Calculated properties

- PtAlSi (F-43m): PBEsol (remark: doubtful: two programs disagree under PBEsol) electrical resistivity at 300 K 10.2 μΩ·cm
- BaPdGa (P-6m2): PBEsol electrical resistivity at 300 K 36.5 μΩ·cm
- RhPt$_3$ (#47): r2SCAN electrical resistivity at 300 K 12.8 μΩ·cm
- Nb$_2$Ti$_2$CN$_2$ (#44): PBEsol electrical resistivity at 300 K 39.0 μΩ·cm
- Cd$_2$InN (#166), in the Mg$_2$InN lattice: r2SCAN electrical resistivity at 300 K 38.7 μΩ·cm
- TiWC (P31m): r2SCAN electrical resistivity at 300 K 61.1 μΩ·cm
- Lu$_3$Zr (#221): PBEsol electrical resistivity at 300 K 57.1 μΩ·cm
- Au$_5$Cu (#123): PBEsol electrical resistivity at 300 K 2.8 μΩ·cm
- Ti3Mo2Al (P4/mmm): r2SCAN electrical resistivity at 300 K 29.6 μΩ·cm
- MgZrIrRh (F-43m), on the lattice of MgTiIrRh: PBEsol electrical resistivity at 300 K 7.2 μΩ·cm
- Ca2NiP (Amm2): r2SCAN electrical resistivity at 300 K 76.8 μΩ·cm
- CaNi$_2$Ga (#194): r2SCAN electrical resistivity at 300 K 13.5 μΩ·cm
- SrAl2Y (Fm-3m): r2SCAN electrical resistivity at 300 K 30.8 μΩ·cm
- Sc$_4$SbGaN$_2$ (#187): PBEsol electrical resistivity at 300 K 30.3 μΩ·cm
- Ag$_2$Al (#15): PBEsol electrical resistivity at 300 K 6.4 μΩ·cm; vs experiment: Ag2Al (P63/mmc): resistivity 29.7 μΩ cm (298 K)
- LaRhNiZn (#160): r2SCAN electrical resistivity at 300 K 38.7 μΩ·cm
- ZrMo$_2$N (#129): r2SCAN electrical resistivity at 300 K 24.5 μΩ·cm
- Y$_2$HfN$_3$ (#164): r2SCAN electrical resistivity at 300 K 15.5 μΩ·cm
- PtIrGe2 (Pmc21): r2SCAN electrical resistivity at 300 K 20.0 μΩ·cm
- La$_2$CuZn (#25): PBEsol electrical resistivity at 300 K 65.4 μΩ·cm
- AgCu$_3$ (#47): PBEsol electrical resistivity at 300 K 2.2 μΩ·cm
- SrCuGa$_3$ (#107): r2SCAN electrical resistivity at 300 K 12.9 μΩ·cm
- Zr$_3$Nb$_3$N$_4$ (#155), in the Zr$_3$Mo$_3$N$_4$ lattice: PBEsol electrical resistivity at 300 K 65.6 μΩ·cm
- TiAuB (#164): r2SCAN electrical resistivity at 300 K 35.5 μΩ·cm